Simulation summary

Compound	System	Theory	Remark	C_Q(¹⁷O) [MHz]
InGaZnO₄ quenched into the amorphous state at 3 K ps⁻¹	O atom (bonded to 2 In and 1 Ga; 3.00 Å from the defect) at an O vacancy holding one H (charge +1; as H on metal; the missing O was bonded to 1 In and 2 Ga; nearest metals Ga at 1.5 Å, Ga at 2.0 Å, In at 2.5 Å, In at 3.2 Å and Ga at 3.6 Å)	HSE06 on r2SCAN geometries	such values missed their lab check; a learned potential made the glass; includes a lasting rearrangement of the glass	5.46